DFT results

* Ca3Ce2ThAs6 (space group No. 12): r²SCAN + SOC r2SCAN gap with the coupling 0.62 eV